Task: estimate the r2SCAN+rVV10 shifted to the HSE06 gap result for Cs4Ho3ErSe8 (R-3m) (remark: 4f levels left out).
Answer: calculated optical absorption onset relative to E$_g$ 0.75 eV, direct optical absorption onset E$_{onset}$ at 10 μm⁻¹ 3.40 eV, direct contribution to the absorption coefficient at 589 nm 0.00 per μm and theoretical maximum power conversion efficiency of a 0.5 μm thick solar cell from direct absorption 1.6 %

Task: estimate the r2SCAN+U+rVV10 shifted to the HSE06 gap result for VI$_2$Br (C2/m).
Answer: calculated optical absorption onset relative to E$_g$ 0.29 eV, direct optical absorption onset E$_{onset}$ at 10 μm⁻¹ 1.92 eV, direct contribution to the absorption coefficient at 589 nm 16 per μm and theoretical maximum power conversion efficiency of a 0.5 μm thick solar cell from direct absorption 24.0 %

Q: What does r2SCAN+rVV10 shifted to the HSE06 gap give for C$_{14}$H$_{14}$Cl$_2$CuN$_2$ (P$\bar{1}$)?
A: The calculated optical absorption onset relative to E$_g$ is 0.04 eV, the direct optical absorption onset E$_{onset}$ at 10 μm⁻¹ is 3.17 eV, the direct contribution to the absorption coefficient at 589 nm is 0.00 per μm and the theoretical maximum power conversion efficiency of a 0.5 μm thick solar cell from direct absorption is 11.3 %.

Q: What does r2SCAN shifted to the HSE06 gap give for AgVO$_2$F$_2$ (P2$_1$/m)?
A: The calculated optical absorption onset relative to E$_g$ is 0.10 eV, the direct optical absorption onset E$_{onset}$ at 10 μm⁻¹ is 2.97 eV, the direct contribution to the absorption coefficient at 589 nm is 0.00 per μm and the theoretical maximum power conversion efficiency of a 0.5 μm thick solar cell from direct absorption is 9.1 %.

Task: estimate the r2SCAN+rVV10 shifted to the HSE06 gap result for RaSr$_2$Bi$_2$ (P$\bar{3}$m1).
Answer: calculated optical absorption onset relative to E$_g$ 0.23 eV, direct optical absorption onset E$_{onset}$ at 10 μm⁻¹ 2.00 eV, direct contribution to the absorption coefficient at 589 nm 16 per μm and theoretical maximum power conversion efficiency of a 0.5 μm thick solar cell from direct absorption 27.8 %

Q: What does r2SCAN+rVV10 shifted to the HSE06 gap give for C$_{24}$H$_{18}$Cl$_4$N$_2$O$_8$ (P$\bar{1}$)?
A: The calculated optical absorption onset relative to E$_g$ is 0.03 eV, the direct optical absorption onset E$_{onset}$ at 10 μm⁻¹ is 3.24 eV, the direct contribution to the absorption coefficient at 589 nm is 0.00 per μm and the theoretical maximum power conversion efficiency of a 0.5 μm thick solar cell from direct absorption is 9.3 %.

Task: estimate the r2SCAN shifted to the HSE06 gap result for Na2TlHgF8 (P-1).
Answer: calculated optical absorption onset relative to E$_g$ 0.02 eV, direct optical absorption onset E$_{onset}$ at 10 μm⁻¹ 2.28 eV, direct contribution to the absorption coefficient at 589 nm 0.00 per μm and theoretical maximum power conversion efficiency of a 0.5 μm thick solar cell from direct absorption 8.8 %

Q: What does r2SCAN+rVV10 shifted to the HSE06 gap give for C$_{13}$H$_{13}$Cl$_2$CuN$_3$OS (P$\bar{1}$)?
A: The calculated optical absorption onset relative to E$_g$ is 0.03 eV, the direct optical absorption onset E$_{onset}$ at 10 μm⁻¹ is 4.50 eV, the direct contribution to the absorption coefficient at 589 nm is 0.00 per μm and the theoretical maximum power conversion efficiency of a 0.5 μm thick solar cell from direct absorption is 8.6 %.

Task: estimate the r2SCAN shifted to the HSE06 gap result for WO3 (R-3c).
Answer: calculated optical absorption onset relative to E$_g$ 0.38 eV, direct optical absorption onset E$_{onset}$ at 10 μm⁻¹ 2.97 eV, direct contribution to the absorption coefficient at 589 nm 0.00 per μm and theoretical maximum power conversion efficiency of a 0.5 μm thick solar cell from direct absorption 11.8 %

Q: What does r2SCAN+rVV10 shifted to the HSE06 gap give for Na$_2$YScTe$_4$ (P2/m)?
A: The calculated optical absorption onset relative to E$_g$ is 0.66 eV, the direct optical absorption onset E$_{onset}$ at 10 μm⁻¹ is 2.47 eV, the direct contribution to the absorption coefficient at 589 nm is 0.52 per μm and the theoretical maximum power conversion efficiency of a 0.5 μm thick solar cell from direct absorption is 15.3 %.

Task: estimate the r2SCAN+rVV10 shifted to the HSE06 gap result for BaAg$_2$SiTe$_2$Se$_2$ (C2).
Answer: calculated optical absorption onset relative to E$_g$ 1.15 eV, direct optical absorption onset E$_{onset}$ at 10 μm⁻¹ 2.80 eV, direct contribution to the absorption coefficient at 589 nm 1.1 per μm and theoretical maximum power conversion efficiency of a 0.5 μm thick solar cell from direct absorption 11.6 %

Task: estimate the r2SCAN+rVV10 shifted to the HSE06 gap result for Na$_4$Y$_3$NpSe$_8$ (R$\bar{3}$m).
Answer: calculated optical absorption onset relative to E$_g$ 0.07 eV, direct optical absorption onset E$_{onset}$ at 10 μm⁻¹ 2.91 eV, direct contribution to the absorption coefficient at 589 nm 1.9 per μm and theoretical maximum power conversion efficiency of a 0.5 μm thick solar cell from direct absorption 21.2 %

Task: estimate the r2SCAN+rVV10 shifted to the HSE06 gap result for C$_{12}$H$_6$O$_2$S$_2$ (P2$_1$/c).
Answer: calculated optical absorption onset relative to E$_g$ 0.05 eV, direct optical absorption onset E$_{onset}$ at 10 μm⁻¹ 2.61 eV, direct contribution to the absorption coefficient at 589 nm 0.00 per μm and theoretical maximum power conversion efficiency of a 0.5 μm thick solar cell from direct absorption 10.3 %

Task: estimate the r2SCAN+rVV10 shifted to the HSE06 gap result for C$_{28}$H$_{12}$F$_4$I$_2$N$_2$ (P$\bar{1}$).
Answer: calculated optical absorption onset relative to E$_g$ 0.00 eV, direct optical absorption onset E$_{onset}$ at 10 μm⁻¹ 2.72 eV, direct contribution to the absorption coefficient at 589 nm 0.00 per μm and theoretical maximum power conversion efficiency of a 0.5 μm thick solar cell from direct absorption 10.9 %

Task: estimate the r2SCAN+rVV10 shifted to the HSE06 gap result for CsTlZn$_2$Cl$_8$ (R$\bar{3}$).
Answer: calculated optical absorption onset relative to E$_g$ 0.09 eV, direct optical absorption onset E$_{onset}$ at 10 μm⁻¹ 3.47 eV, direct contribution to the absorption coefficient at 589 nm 0.00 per μm and theoretical maximum power conversion efficiency of a 0.5 μm thick solar cell from direct absorption 8.7 %

Q: What does r2SCAN+rVV10 shifted to the HSE06 gap give for NaTlPb2Cl8 (P2/m)?
A: The calculated optical absorption onset relative to E$_g$ is 0.23 eV, the direct optical absorption onset E$_{onset}$ at 10 μm⁻¹ is 2.81 eV, the direct contribution to the absorption coefficient at 589 nm is 0.00 per μm and the theoretical maximum power conversion efficiency of a 0.5 μm thick solar cell from direct absorption is 11.0 %.

Task: estimate the r2SCAN shifted to the HSE06 gap result for Ca$_2$Mg$_2$As$_3$ (C2/m).
Answer: calculated optical absorption onset relative to E$_g$ 0.58 eV, direct optical absorption onset E$_{onset}$ at 10 μm⁻¹ 2.33 eV, direct contribution to the absorption coefficient at 589 nm 6.3 per μm and theoretical maximum power conversion efficiency of a 0.5 μm thick solar cell from direct absorption 19.3 %

Q: What does r2SCAN shifted to the HSE06 gap give for Ra$_2$Cd(PO$_4$)(P$_2$O$_7$) (Imm2)?
A: The calculated optical absorption onset relative to E$_g$ is 0.03 eV, the direct optical absorption onset E$_{onset}$ at 10 μm⁻¹ is 2.00 eV, the direct contribution to the absorption coefficient at 589 nm is 4.3 per μm and the theoretical maximum power conversion efficiency of a 0.5 μm thick solar cell from direct absorption is 21.4 %.

Task: estimate the r2SCAN+rVV10 shifted to the HSE06 gap result for TlAuSnS$_3$ (P2$_1$/m).
Answer: calculated optical absorption onset relative to E$_g$ 0.60 eV, direct optical absorption onset E$_{onset}$ at 10 μm⁻¹ 2.37 eV, direct contribution to the absorption coefficient at 589 nm 3.8 per μm and theoretical maximum power conversion efficiency of a 0.5 μm thick solar cell from direct absorption 15.6 %

Q: What does r2SCAN+rVV10 shifted to the HSE06 gap give for Tl3YBi2Se6 (C2/m)?
A: The calculated optical absorption onset relative to E$_g$ is 0.65 eV, the direct optical absorption onset E$_{onset}$ at 10 μm⁻¹ is 2.20 eV, the direct contribution to the absorption coefficient at 589 nm is 7.6 per μm and the theoretical maximum power conversion efficiency of a 0.5 μm thick solar cell from direct absorption is 15.1 %.

Task: estimate the r2SCAN+rVV10 shifted to the HSE06 gap result for Ca$_2$CdBiSb (Cmc2$_1$).
Answer: calculated optical absorption onset relative to E$_g$ 0.36 eV, direct optical absorption onset E$_{onset}$ at 10 μm⁻¹ 1.95 eV, direct contribution to the absorption coefficient at 589 nm 14 per μm and theoretical maximum power conversion efficiency of a 0.5 μm thick solar cell from direct absorption 14.0 %

Q: What does r2SCAN shifted to the HSE06 gap + spin-orbit coupling give for Bi$_2$MgS$_4$ (C2/m)?
A: The calculated optical absorption onset relative to E$_g$ is 0.12 eV, the direct optical absorption onset E$_{onset}$ at 10 μm⁻¹ is 2.38 eV, the direct contribution to the absorption coefficient at 589 nm is 3.5 per μm and the theoretical maximum power conversion efficiency of a 0.5 μm thick solar cell from direct absorption is 22.8 %.

Q: What does r2SCAN shifted to the HSE06 gap give for Ba$_3$BeON$_2$ (P4/mmm)?
A: The calculated optical absorption onset relative to E$_g$ is 0.05 eV, the direct optical absorption onset E$_{onset}$ at 10 μm⁻¹ is 3.09 eV, the direct contribution to the absorption coefficient at 589 nm is 4.6 per μm and the theoretical maximum power conversion efficiency of a 0.5 μm thick solar cell from direct absorption is 30.1 %.

Task: estimate the r2SCAN+rVV10 shifted to the HSE06 gap result for Ag2InAsSe4 (P1).
Answer: calculated optical absorption onset relative to E$_g$ 0.31 eV, direct optical absorption onset E$_{onset}$ at 10 μm⁻¹ 1.54 eV, direct contribution to the absorption coefficient at 589 nm 21 per μm and theoretical maximum power conversion efficiency of a 0.5 μm thick solar cell from direct absorption 19.3 %